gaseous HfF2 (name: hafnium difluoride) was studied in ωB97M-V//ωB97X-D3(BJ) (remark: the spin-orbit correction may lower a closed shell slightly too much), where its hafnium 6s content of the orbital vacated by vertical electron removal equals 72 %, its hafnium 5d content of the orbital vacated by vertical electron removal equals 21 %, its fraction of the vertically ionized orbital outside the occupied free-atom shells equals 5 % and its root-mean-square orbital radius r_rms of the electron removed by vertical ionization equals 1.8 Å.